With r²SCAN+SOC, we obtain for CaPd₂GeSi(100) surface (I4mm) (8.4-Å-thick slab) a surface energy of 1.18 J/m². Calculations on La₂GaTe(11-20) surface (R-3m) (8.6-Å-thick slab) with r²SCAN+SOC (remark: doubtful: it includes the strain energy of another functional's geometry) yield a surface energy of 0.91 J/m². With r²SCAN+SOC, we obtain for the (001) surface of TiTaMo2 (Cmcm) (9.0 Å film) a surface energy of 2.49 J/m². Calculations on Sc₃Ru₂Cu(110) surface (P4/mmm) (6.8-Å-thick slab) with vdW-DF-C09 (remark: doubtful: it includes the strain energy of another functional's geometry) yield a surface energy of 2.24 J/m². With DFT-r2SCAN, we obtain for NiAg₈(110) surface (I4/mmm) (18.0-Å-thick slab) a surface energy of 0.99 J/m². With MACE-MPA-0 (machine-learned potential), we obtain for PdCuSn₂(11-20) surface (P-3m1) (4.1-Å-thick slab) a surface energy of 0.78 J/m². Calculations on the (0001) surface of Mn3Fe2Co2 (R-3m) (13.9 Å film) with MACE-MPA-0 (machine-learned potential) yield a surface energy of 1.65 J/m². With BLYP, we obtain for Sr₃SSe₂(010) surface (Immm) (9.2-Å-thick slab) (remark: doubtful: it includes the strain energy of another functional's geometry) a surface energy of 0.26 J/m². Calculations on La₃P₂S(11-20) surface (P-3m1) (8.4-Å-thick slab) with WC (remark: doubtful: it includes the strain energy of another functional's geometry) yield a surface energy of 1.32 J/m². Calculations on LiBaGaP₂(100) surface (C2/m) (10.8-Å-thick slab) with DFT-PBEsol yield a surface energy of 0.93 J/m². With r²SCAN+rVV10, we obtain for the (001) surface of Ti2Ni3 (Cmcm) (8.5 Å film) (remark: doubtful: it includes the strain energy of another functional's geometry) a surface energy of 2.30 J/m². With DFT-PBEsol, we obtain for InAl₂P₂As(10-10) surface (P6₃mc) (6.9-Å-thick slab) a surface energy of 0.64 J/m². Calculations on the (100) surface of FePt3 (I4/mmm) (5.8 Å film) with DFT-PBEsol yield a surface energy of 2.35 J/m². With DFT-r2SCAN, we obtain for Ti₂TaFe(110) surface (P4/mmm) (12.6-Å-thick slab) a surface energy of 2.34 J/m². Calculations on the (110) surface of In2PSb (Amm2) (3.6 Å film) with N12 (remark: doubtful: it includes the strain energy of another functional's geometry) yield a surface energy of 0.20 J/m². With DFT-PBEsol, we obtain for Zr₂MoGe₆(001) surface (C222) (6.9-Å-thick slab) a surface energy of 1.63 J/m². Calculations on CrWCN(11-20) surface (P3m1) (7.0-Å-thick slab) with DFT-HSE06 (remark: doubtful: it includes the strain energy of another functional's geometry) yield a surface energy of 3.06 J/m². With EAM (force field), we obtain for W₄Mo₃(001) surface (C2/m) (5.2-Å-thick slab) a surface energy of 3.32 J/m². With DFT (LDA), we obtain for Ni₅As(110) surface (C2/m) (8.1-Å-thick slab) (remark: doubtful: it includes the strain energy of another functional's geometry) a surface energy of 2.13 J/m². Calculations on Mn₂CoAl(110) surface (P4mm) (4.0-Å-thick slab) with SevenNet-l3i5 (machine-learned potential) yield a surface energy of 1.77 J/m². Calculations on the (11-20) surface of PtPd3 (P-6m2) (8.2 Å film) with HSEsol (remark: doubtful: it includes the strain energy of another functional's geometry) yield a surface energy of 1.95 J/m². Calculations on CaAg₂TeSe₄(110) surface (Imma) (14.1-Å-thick slab) with SG4 (remark: doubtful: it includes the strain energy of another functional's geometry) yield a surface energy of 0.30 J/m². Calculations on Ta₃Ru(110) surface (Fm-3m) (4.5-Å-thick slab) with MACE-MPA-0 (machine-learned potential) yield a surface energy of 2.38 J/m². Calculations on Ta₃Nb₄Mn(110) surface (P4/mmm) (9.1-Å-thick slab) with HISS (remark: doubtful: it includes the strain energy of another functional's geometry) yield a surface energy of 2.67 J/m². Calculations on Ga₂AlAs₃(010) surface (Cc) (3.5-Å-thick slab) with MACE-MPA-0 (machine-learned potential) yield a surface energy of 0.53 J/m². With r²SCAN+D3(BJ), we obtain for Y₂SiSe(10-10) surface (R-3m) (7.0-Å-thick slab) a surface energy of 1.75 J/m². With BEEF-vdW, we obtain for AgGaTe₂(100) surface (P2₁/c) (7.6-Å-thick slab) (remark: doubtful: it includes the strain energy of another functional's geometry) a surface energy of 0.13 J/m². Calculations on the (11-20) surface of La2Ni2GeSi (P-6m2) (6.1 Å film) with DFT-PBEsol yield a surface energy of 1.47 J/m². Calculations on MnNiCu₂(100) surface (I4/mmm) (5.3-Å-thick slab) with DFT (LDA) (remark: doubtful: it includes the strain energy of another functional's geometry) yield a surface energy of 2.42 J/m². With DFT (LDA), we obtain for the (010) surface of CaCuIn2 (Cmcm) (5.3 Å film) a surface energy of 0.97 J/m². Calculations on Sc₂Ni₆Si(100) surface (C2/m) (8.3-Å-thick slab) with r²SCAN+rVV10 yield a surface energy of 2.35 J/m². With DFT-PBEsol, we obtain for BaSr₂CaSb₂O(100) surface (I4mm) (7.4-Å-thick slab) a surface energy of 0.74 J/m².